Computed values

According to SG4, Hg₃ZnSTe₃ [R3m] has a volume of 30.5 Å³/atom.
According to mBEEF, In₃PbBi intermetallic [P2₁/m] has a volume of 28.7 Å³/atom.
At the PBEsol level, BaVNiP₂ (barium vanadium nickel phosphide) [I4̄m2] (under biaxial strain of +2% in the (001) plane) shows a net magnetic moment of 0.19 μB/atom.
At the EAM (force field) level, Co₂Cu intermetallic [P3̄m1] shows a lowest optical phonon at the zone centre (negative if imaginary) of 102.8 cm⁻¹.
At the TM level, HfPtSe₂Te₂ [P3m1] (remark: doubtful: it includes the strain energy of another functional's geometry) shows a formation energy of -0.72 eV/atom.
According to HSE06, Pb₄Sn₄S₂Te₅Se [P2/m] has a calculated band gap of 0.32 eV.
According to PBEsol+SOC, Cs₂MoI₆ (cesium molybdenum iodide) [P3̄m1] has a net magnetic moment of 0.22 μB/atom.
At the r2SCAN level, 84R-SiC [R3m] shows a formation energy of -0.36 eV/atom. In the lab, SiC (cubic, beta, F-43m) shows a formation enthalpy of -65.3 kJ/mol (298.15 K).
At the PET-OMat-S (machine-learned potential) level, LuFeSi (lutetium iron silicide) [P6̄2m] shows a volume of 16.7 Å³/atom.
According to rSCAN, MgCdZn3Se5 [Imm2] (remark: doubtful: it includes the strain energy of another functional's geometry) has a formation energy of -0.93 eV/atom.
According to HSE12s, Mg2PtPd3 [Cmmm] (+2.25% biaxial strain in the (001) plane, other dimensions held) has a calculated band gap of 0.00 eV.
At the HISS level, CaCo2As2 [I4/mmm] shows a calculated band gap of 0.00 eV.
At the PBEsol+DMFT level, Ti₄P₅ (titanium phosphide) [I4/m] shows a calculated band gap of 0.00 eV.
According to r2SCAN, LaBi2O4Cl [P4/mmm] (+1% biaxial strain in the (001) plane) has a volume of 18.1 Å³/atom.
At the r2SCAN+rVV10 level, Si₂S₃ [R3̄] (keeping the Ge₂S₃ lattice) shows a mean distance to the nearest neighbour of 2.358 Å and a mean distance from the Si site to its first shell of neighbours of 2.366 Å.
At the r2SCAN level, Na₂SiSe₃ [Cmc2₁] (under biaxial strain of -1% in the (001) plane) shows a mean electron effective mass of 0.75 m_e.
At the HSE06+BSE level, CSe2 [P42/mnm] (+0.75% shear strain between [110] and [001]) shows a binding energy of the lowest direct exciton of 2.233 eV.
At the PET-OMat-S (machine-learned potential) level, Ca₃Mg intermetallic [Cmcm] shows a volume of 37.4 Å³/atom.
According to r2SCAN, Zr₅VC₆ (zirconium vanadium carbide) [C2/m] (under biaxial strain of -0.75% in the (001) plane) has a lattice constant a of 5.625 Å, a lattice constant b of 9.746 Å, a lattice constant c of 5.683 Å, a density of 6.541 g/cm³, a mean distance to the nearest neighbour of 2.260 Å and a shortest distance from Zr to its first shell of neighbours of 2.300 Å.
According to r2SCAN+D3(BJ), Sb₂STe₂ [C2/m] has a density of states within about 0.2 eV of the Fermi level of 0.327 states/eV per atom.
At the PET-OMAD-S (machine-learned potential) level, LiBa₂CuAs₂ (lithium barium copper arsenide) [P6̄m2] shows a formation energy of -0.85 eV/atom.
According to LDA, C₄Cl₄S₃ [P1̄] (under 3 GPa pressure) has a mean electron effective mass of 0.90 m_e.
At the PET-OMat-S (machine-learned potential) level, FeTi₂Te₄ (iron titanium telluride) [C2/m] shows a shear modulus (Hill average) of 31.76 GPa, a Young's modulus (Hill average) of 75.27 GPa, a Poisson's ratio (Hill average) of 0.185, a longitudinal speed of sound in a polycrystal of 3.507 km/s, a transverse speed of sound in a polycrystal of 2.180 km/s and an elastic Debye temperature of 249.8 K.
According to HSE06, Hg2Cd3SSe4 [R3m] has a formation energy of -0.56 eV/atom.